Calculated properties

Calculations on LiTi (space group P4/nmm, No. 129) with HISS yield a volume of 19.1 Å³/atom.